DFT results

Calculations on Co2MnO4 (Imma) with r²SCAN+U (remark: the magnetic order is undecided) yield a maximum local magnetic moment of 2.65 Bohr magnetons, a net magnetization of 0.00 T and an E(lowest non-FM order) − E(FM) of -40 meV per magnetic atom. As measured, Co2MnO4 (spinel, Fd-3m) has a saturation moment per atom of 0.0057 μB.

Calculations on BeRbAs (P6_3/mmc) with HSE yield a computed band gap of 1.45 eV.

Calculations on Co2SbO5 (P1) with r²SCAN+U yield an atomic volume of 12.7 Å^3/atom.

Calculations on CrOHS (I4_1md) with GGA-PBE yield an atomic volume of 12.5 Å^3/atom.